Calculated properties

Task: estimate the r2SCAN result for wurtzite AlN with 8.33% La on the cation sublattice ((0001) layer biaxially strained by -2%, one quasi-random Al₄₄La₄N₄₈ structure, one polar domain) (remark: not checked against measurements).
Answer: elastic constant C11 364 GPa, elastic constant C12 160 GPa, elastic constant C13 112 GPa, elastic constant C33 377 GPa and elastic constant C44 91 GPa

Q: What does LDA give for O-doped wurtzite GaN with O on 6.25% of anion sites and charge-compensating vacancies on 2.08% of cation sites (fully relaxed Ga₄₇N₄₅O₃ supercell, single-domain) (remark: not checked against measurements)?
A: The elastic constant C11 is 348 GPa, the elastic constant C12 is 132 GPa, the elastic constant C13 is 97 GPa, the elastic constant C33 is 384 GPa and the elastic constant C44 is 91 GPa.

Task: estimate the r²SCAN+rVV10 result for calcium- and germanium-codoped wurtzite AlN, with 12.5% and 12.5% of cation sites occupied, respectively (σ = 0, monodomain, single SQS configuration, Al₃₆Ca₆Ge₆N₄₈) (remark: not checked against measurements).
Answer: elastic constant C11 324 GPa, elastic constant C12 133 GPa, elastic constant C13 105 GPa, elastic constant C33 313 GPa and elastic constant C44 95 GPa

Q: What does LDA give for calcium- and hafnium-codoped wurtzite GaN, with 16.7% and 16.7% of cation sites occupied, respectively ((0001) layer biaxially strained by 0%, one quasi-random Ga₃₂Ca₈Hf₈N₄₈ structure, one polar domain) (remark: not checked against measurements)?
A: The elastic constant C11 is 251 GPa, the elastic constant C12 is 130 GPa, the elastic constant C13 is 118 GPa, the elastic constant C33 is 221 GPa and the elastic constant C44 is 65 GPa.

Task: estimate the HSE06 result for polar o-HfO₂ with 18.8% of the cations replaced by Y and 4.69% of the O sites left vacant as compensation (stress-free, one Hf₂₆Y₆O₆₁ SQS, monodomain, 1 = long axis, 3 = polarization direction with fluorite as the nonpolar reference) (remark: not checked against measurements; the polar phase is strongly distorted).
Answer: elastic constant C11 337 GPa, elastic constant C22 403 GPa, elastic constant C33 403 GPa, elastic constant C23 129 GPa, elastic constant C13 104 GPa and elastic constant C12 117 GPa

Task: estimate the r2SCAN result for HfO₂:Sn (Pca2₁, Sn on 6.25% of cation sites) ((111) layer strained biaxially by 0%, random alloy modelled by a single Hf₃₀Sn₂O₆₄ SQS, no domain walls, long axis as 1 and polarization direction as 3, fluorite taken as the nonpolar reference) (remark: not checked against measurements).
Answer: elastic constant C11 340 GPa, elastic constant C22 408 GPa, elastic constant C33 399 GPa, elastic constant C23 126 GPa, elastic constant C13 88 GPa and elastic constant C12 129 GPa

Task: estimate the LDA result for magnesium- and titanium-codoped wurtzite AlN, with 8.33% and 8.33% of cation sites occupied, respectively ((0001) layer biaxially strained by +3%, one quasi-random Al₄₀Mg₄Ti₄N₄₈ structure, one polar domain) (remark: not checked against measurements).
Answer: elastic constant C11 317 GPa, elastic constant C12 114 GPa, elastic constant C13 120 GPa, elastic constant C33 195 GPa and elastic constant C44 121 GPa

Task: estimate the r²SCAN+rVV10 result for wurtzite-type ZnO (coherently strained (0001) film, +3% biaxial, one polarization domain) (remark: not checked against measurements).
Answer: elastic constant C11 202 GPa, elastic constant C12 118 GPa, elastic constant C13 107 GPa, elastic constant C33 160 GPa and elastic constant C44 44 GPa

Task: estimate the LDA result for wurtzite GaN with 25% Nd on the cation sublattice (σ = 0, monodomain, single SQS configuration, Ga₃₆Nd₁₂N₄₈) (remark: not checked against measurements).
Answer: elastic constant C11 239 GPa, elastic constant C12 121 GPa, elastic constant C13 113 GPa, elastic constant C33 257 GPa and elastic constant C44 58 GPa

Q: What does PBEsol give for polar o-ZrO₂ with 12.5% of the cations replaced by Sb and 3.12% of the O sites left vacant as compensation (stress-free, one Zr₂₈Sb₄O₆₂ SQS, monodomain, 1 = long axis, 3 = polarization direction with fluorite as the nonpolar reference) (remark: not checked against measurements)?
A: The elastic constant C11 is 272 GPa, the elastic constant C22 is 301 GPa, the elastic constant C33 is 306 GPa, the elastic constant C23 is 105 GPa, the elastic constant C13 is 86 GPa and the elastic constant C12 is 111 GPa.

Q: What does PBEsol give for wurtzite GaN with 16.7% In on the cation sublattice ((0001) layer biaxially strained by 0%, one quasi-random Ga₄₀In₈N₄₈ structure, one polar domain) (remark: not checked against measurements)?
A: The elastic constant C11 is 314 GPa, the elastic constant C12 is 124 GPa, the elastic constant C13 is 94 GPa, the elastic constant C33 is 344 GPa and the elastic constant C44 is 82 GPa.

Q: What does r²SCAN+rVV10 give for magnesium- and hafnium-codoped wurtzite AlN, with 16.7% and 16.7% of cation sites occupied, respectively ((0001) layer biaxially strained by +2%, one quasi-random Al₃₂Mg₈Hf₈N₄₈ structure, one polar domain) (remark: not checked against measurements)?
A: The elastic constant C11 is 293 GPa, the elastic constant C12 is 126 GPa, the elastic constant C13 is 121 GPa, the elastic constant C33 is 178 GPa and the elastic constant C44 is 113 GPa.